Computed values

Crystal	System	Method	Remark	Result
amorphous phase of In-Ga-Zn-O with 2:1:3 cation stoichiometry	In atom (neighbours O at 2.15, 2.20, 2.20 and 2.30 Å; nearest metal Zn at 2.64 Å; 3.83 Å from the defect) with the most spin in its sphere at an O vacancy (charge +1; the missing O was bonded to 3 In and 1 Zn; nearest metals In at 2.3 Å, In at 2.4 Å, Zn at 2.5 Å, In at 2.8 Å and Ga at 3.0 Å)	LAK on r²SCAN geometries	not checked against measurements; a learned potential made the glass; the isotropic part lacks core polarization; this form is never the stable one in HSE06	isotropic ¹¹⁵In hyperfine coupling 4999 MHz; principal ¹¹⁵In hyperfine value (smallest in size) 4885 MHz; principal ¹¹⁵In hyperfine value (middle in size) 4885 MHz; principal ¹¹⁵In hyperfine value (largest in size) 5227 MHz
interstitial H near the interface of SiO2 on Si0.75Ge0.25(001) strained to Si	5.4 Å into the amorphous SiO2 from interface 1, bonded to 1 O at charge +1, bonded to 1 Si at charge -1	TASK	one site in one model; shallow levels aren't counted; its depth differs with its charge	stable charge with the Fermi level at the VBM of Si0.75Ge0.25 1 e; stable charge with the Fermi level at the CBM of Si0.75Ge0.25 -1 e
F-covered Ge(100) at 12.5 F atoms/nm², starting from the clean p(2×2) buckled-dimer surface	removal of one surface atom as GeF2(g), 1.28 nm² surface cell	HSE06//r²SCAN+rVV10	not checked against measurements; a rebuilt layer, which a real surface needn't reach; an upper bound	removal energy (at the easiest site found, with any ligands taken from the surface) 1.38 eV
Ca and Ti co-doped wurtzite GaN (12.5% and 12.5% of cation sites, respectively)	fully relaxed, single Ga<sub>36</sub>Ca<sub>6</sub>Ti<sub>6</sub>N<sub>48</sub> SQS, single domain	r²SCAN+rVV10	-	clamped-ion piezoelectric constant e33 -0.87 C/m²; internal-strain part of the piezoelectric constant e33 2.02 C/m²; clamped-ion elastic constant C33 386 GPa
a-InGaZnO<sub>4</sub> at a low density of 5.53 g/cm³	O atom (bonded to 1 In and 2 Ga; to 1 In and 3 Ga without the defect; 3.57 Å from the defect) at interstitial H (charge -1; as H on metal; nearest metals In at 1.9 Å, In at 2.3 Å, Ga at 3.2 Å, In at 3.2 Å and In at 3.3 Å)	HSE06 on r²SCAN geometries	such values missed their lab check; a learned potential made the glass; usually not the lowest form at this charge; the sign means little, as η is near 1	quadrupole coupling C_Q of ¹⁷O 4.08 MHz
clean Pt(111)	reaction H2 → H* + H* (dissociative adsorption), 1.07 nm² surface cell	r²SCAN+rVV10	not checked against measurements; its electronic state is in doubt	adsorption energy before reaction (negative if bound) -0.07 eV; reaction energy (from the separated reactants to the product) -1.05 eV; reaction energy (from the separated reactants to the product, at the best site found) -1.14 eV
diamond cubic silicon	interstitial Cd, spin magnetic moments of 1 and 0 μB in charge states +1 and 0, respectively, metastable in charge state +1	HISS	one charge is never the lowest (negative U); such values missed their lab check	relaxation energy (charge +1, from the geometry of charge 0) 0.26 eV; relaxation energy (charge 0, from the geometry of charge +1) 0.63 eV
added Ba atom in a-Al<sub>2</sub>O<sub>3</sub>	+2 charge state, average over supercells	r²SCAN	not checked against measurements; a learned potential made the glass; a lower path may be missing	barrier to migrate 10 Å from its lowest site 5.58 eV
reaction Ru(Me-amd)(CO)2* → Ru(CO)2* + Me-amd* on Ru(10-15)	Me-amd: N,N'-dimethylacetamidinate	rev-vdW-DF2	this method puts whole depositions too far uphill	reaction energy (each species adsorbed separately) -0.21 eV
amorphous ternary oxide containing gallium and zinc in a mole ratio of 1 to 5	Zn atom (bonded to 4 O at 1.97 to 2.00 Å), defect-free, melt-quenched sample 1	LAK on r²SCAN geometries	such values missed their lab check; a learned potential made the glass	quadrupole coupling C_Q of ⁶⁷Zn 11.3 MHz
gaseous ZrF⁺	triplet, cation of: zirconium monofluoride	ωB97X-D3(BJ)	-	Zr-F distance 1.828 Å
amorphous phase of In-Ga-Zn-O with 1:3:2 cation stoichiometry	O vacancy (charge +1; the missing O was bonded to 1 In, 1 Ga and 2 Zn; nearest metals Ga at 1.6 Å, Zn at 1.8 Å, In at 2.6 Å, Zn at 2.8 Å and Ga at 3.4 Å)	LAK on r²SCAN geometries	not checked against measurements; a learned potential made the glass; this form is never the stable one in HSE06	standard deviation of the whole ESR pattern from In, Ga and H hyperfine splittings 86.1 mT; standard deviation of the whole ESR pattern from In, Ga and H hyperfine splittings (without the nucleus that adds most) 5.2 mT; participation ratio of the spin (as a share of a cell of about 170 atoms) 0.037